Simulation summary

| Formula | Space group | Case | Functional | Remark | Result |
|---|---|---|---|---|---|
| PtAu3 | Pmmm | - | WC | - | electronic DOS in a window of about ±0.2 eV centered on the Fermi energy 0.391 states/eV per atom; average vF 7.519 10⁵ m/s |
| Ca2Rh2Sb(1 0 0) surface | C2/c | 19.2 Å thick film | DFT-HSE06 | - | electronic DOS in a window of about ±0.2 eV centered on the Fermi energy 0.242 states/eV per atom |
| La4Ge2As | I-42d | Bi_{As}, 1 of 4 replaced | mBEEF | - | electronic DOS in a window of about ±0.4 eV centered on the Fermi energy 0.727 states/eV per atom |
| CaLaPdCu | F-43m | - | HSE12s | - | electronic DOS in a window of about ±0.4 eV centered on the Fermi energy 0.543 states/eV per atom |
| SnAsSe3 | R3m | sheet, 1 layer | HSE06+D3(BJ) | - | electronic DOS in a window of about ±0.2 eV centered on the Fermi energy 0.378 states/eV per atom |
| Ni2CuIn | I4/mmm | - | SevenNet-0 (machine-learned potential) | without LO-TO splitting | highest Γ-point phonon frequency 231 cm⁻¹ |
| NbNi3(0001) surface | P63/mmc | 8.5 Å thick film | r2SCAN+rVV10 | - | electronic DOS in a window of about ±0.2 eV centered on the Fermi energy 0.673 states/eV per atom |
| InAl2P2As | Cm | (010) surface, 10.0 Å film | DFT-PBEsol | - | surface energy γ 0.8 J/m^2 |
| Co3NiPt4 | P1 | - | DFT-r2SCAN | - | magnetic moment per atom 1.1 μB per atom |
| AlB2-type ZrB2 | P6/mmm | W_{Zr}, 1 of 8 replaced | rev-vdW-DF2 | doubtful: it includes the strain energy of another functional's geometry | substitution energy E_sub 2.7 eV |
| NbMoSi2C4 | P3m1 | P_{Si} (site 1 of 2), 1 of 8 replaced | DFT-r2SCAN | - | substitution energy E_sub 0.8 eV |
| Pt8Ag | I4/mmm | V_{Pt}^0 (next to 2 Ag and 8 Pt), 27-atom simulation cell | DFT-r2SCAN | - | electronic DOS in a window of about ±0.4 eV centered on the Fermi energy 0.991 states/eV per atom |
| InGa5AsSb5 | P2 | neutral As-on-Sb antisite (site 2 of 3), 24-atom cell, from the pure elements | OFR2 | doubtful: it includes the strain energy of another functional's geometry | E_f -0.1 eV |
| VPd11(0 1 0) surface | Cmmm | 17.4 Å thick film | DFT-PBEsol | - | work function Φ 5.1 eV |
| AgCo2GaF8 | Cmmm | Zn_{Ag}, 1 of 4 replaced | DFT-r2SCAN | not the ground state | M_tot per cell 23 μ_B; maximum local spin moment 2.607 μ_B |
| Ti3GeN | Cmcm | - | DFT-HSE06 | - | electronic DOS in a window of about ±0.4 eV centered on the Fermi energy 0.393 states/eV per atom |
| CaAu3Zn3 | P63/m | (0001) surface, 10.5 Å film | DFT-HSE06 | doubtful | electronic DOS in a window of about ±0.2 eV centered on the Fermi energy 0.257 states/eV per atom |
| K2TaSnO6 | Fm-3m | - | HSEsol | - | electronic DOS in a window of about ±0.4 eV centered on the Fermi energy 0.408 states/eV per atom |
| Sc2VAsO8 | I-4m2 | - | DFT-r2SCAN | - | ΘD (elastic) 592.2 K |
| ZrNiGe | P4/nmm | Bi substituting for Ge, 1 in 8 | rMS-RPBEl | - | electronic DOS in a window of about ±0.4 eV centered on the Fermi energy 0.566 states/eV per atom |
| Ca2Pd3AuAs4 | P-4m2 | V_{As}^0 (site 2 of 3), 40 atoms per supercell, pure elements as reference | DFT-PBEsol | doubtful: it relaxed to a cell whose proportions differ from the given one's by over 8% | E_f 1.2 eV |
| Pt7Ag5 | Pmm2 | Pt_{Ag}^0 (next to 5 Ag and 7 Pt), 36-atom simulation cell | OFR2 | - | electronic DOS in a window of about ±0.4 eV centered on the Fermi energy 0.815 states/eV per atom |
| Nb5Pt3O | P63/mcm | neutral O vacancy, 36-atom cell | BLYP | - | electronic DOS in a window of about ±0.4 eV centered on the Fermi energy 0.762 states/eV per atom |
| ordered In0.5Ga0.5Sb | C222 | V_{Ga}^0 (site 2 of 2), 36-atom simulation cell | DFT-HSE06 | - | electronic DOS in a window of about ±0.4 eV centered on the Fermi energy 0.366 states/eV per atom |